Simulation summary

Formula; Space group; Theory; Remark; ΔHf [eV atom⁻¹]
Ba4Zr3TaO12; Im-3m; r2SCAN+rVV10; doubtful: it includes the strain energy of another functional's geometry; -3.6